Task: estimate the DFT (r2SCAN) result for the (011) surface of Y3Ir2PdIn2Sn (space group Amm2) (ending in YPdIn over In).
Answer: E_vac − EF 3.66 eV

Task: estimate the DFT (r2SCAN) result for a (101̄0) slab of anti-CdI2-type Ti₂O (outermost layer Ti, subsurface Ti).
Answer: E_vac − EF 3.71 eV

Task: estimate the r2SCAN+rVV10 result for the (101) surface of La2NiBi (space group Pnma) (ending in Bi over La).
Answer: E_vac − EF 3.53 eV

Q: What does DFT (r2SCAN) give for the (001) surface of LaAu3Ge (space group Cm) (ending in half a plane of Au over 2 Au)?
A: The E_vac − EF is 4.75 eV.

Q: What does DFT (r2SCAN) give for a (011) slab of RhSb (space group Pnma, no. 62) (outermost layer Sb, subsurface Rh)?
A: The E_vac − EF is 4.66 eV.

Q: What does DFT (r2SCAN) give for the (001) surface of Ta5Nb4Fe (space group P4/mmm) (ending in Ta over Nb, Ta, Nb and Ta)?
A: The E_vac − EF is 3.73 eV.

Q: What does DFT (r2SCAN) give for a (011) slab of Sn₂Ta (space group Fddd, no. 70) (outermost layer Sn, subsurface Ta)?
A: The E_vac − EF is 4.20 eV.

Task: estimate the DFT (r2SCAN) result for a (101̄0) slab of Ni₄CaB (space group P6/mmm, no. 191) (outermost layer NiB, subsurface 4 Ni).
Answer: E_vac − EF 5.27 eV

Q: What does DFT (r2SCAN) give for the (110) surface of A15 Nb3Ge (space group Pm-3n) (ending in Ge over Nb)?
A: The E_vac − EF is 4.70 eV.

Task: estimate the DFT (r2SCAN) result for a (110) slab of Ti₄C₃O (space group Cmmm, no. 65) (outermost layer half a plane of CO, subsurface 2 Ti).
Answer: E_vac − EF 5.11 eV

Q: What does DFT (r2SCAN) give for a (103) slab of Ni₇Ge₄ (space group Imm2, no. 44) (outermost layer Ni₇Ge₃, subsurface Ge)?
A: The E_vac − EF is 4.90 eV.

Q: What does DFT (r2SCAN) give for a (010) slab of FeMnSi₂ (space group P2₁, no. 4) (outermost layer MnSi, subsurface FeSi)?
A: The E_vac − EF is 4.43 eV.

Q: What does DFT (r2SCAN) give for a (001) slab of InNa₂ (space group C222₁, no. 20) (outermost layer Na, subsurface Na, Na and In)?
A: The E_vac − EF is 2.36 eV.

Task: estimate the DFT (r2SCAN) result for a (010) slab of VAs (space group Cmcm, no. 63) (outermost layer As, subsurface 2 V).
Answer: E_vac − EF 5.05 eV

Q: What does DFT (r2SCAN) give for a (001) slab of Cu₂BiBa₂S₅ (space group C2/m, no. 12) (outermost layer S, subsurface Bi)?
A: The E_vac − EF is 5.48 eV.

Task: estimate the DFT (r2SCAN) result for a (100) slab of NiW₃B₃ (space group Cmcm, no. 63) (outermost layer NiW3B3, subsurface NiW3B3).
Answer: E_vac − EF 4.63 eV